Computed values

PBEsol run on AsBrSb4Te4, Mg_{Sb} (site 4 of 4) in a sheet, 12.5% Mg (remark: doubtful) finished: E_vac − E_F = 5.37 eV
LDA run on S2Se2SnZr (Pm, #6), freestanding sheet, 2 layers (remark: doubtful) finished: E_vac − E_F = 6.05 eV
PBEsol run on L10 FeNi, (110) facet, 7.0 Å film finished: E_vac − E_F = 4.72 eV
PW91 run on LiFeN (P63mc), (11-20) surface, 5.9 Å film (remark: doubtful) finished: E_vac − E_F = 2.91 eV
PBEsol run on palladium (Pd), (001) thin film, about 10 Å thick, with Ir for the outermost Pd finished: E_vac − E_F = 5.80 eV
PW91 run on Sb2Se2Te, Si_{Sb} (next to 6 Se) in a sheet, under -1.6% of biaxial strain in its plane, 25% Si (remark: doubtful) finished: E_vac − E_F = 4.83 eV
PBE run on ZrTiSi4 (F222), (110) surface, 4.3 Å film finished: E_vac − E_F = 3.56 eV
PBE run on CSi3 (P3m1, #156), (11-20) facet, 10.1 Å film finished: E_vac − E_F = 4.60 eV
PBEsol run on ordered Ta0.5Nb0.5Sb (Imm2, #44), (100) facet, 9.2 Å film finished: E_vac − E_F = 4.55 eV
PBE run on MoN2Ta (P-3m1, #164), (10-10) facet, 7.4 Å film finished: E_vac − E_F = 4.36 eV
LDA run on CuSiO3 (Pmma), sheet, 2 layers (remark: not the ground state; doubtful) finished: E_vac − E_F = 6.63 eV
PBEsol run on NbSe4W, freestanding sheet finished: E_vac − E_F = 5.41 eV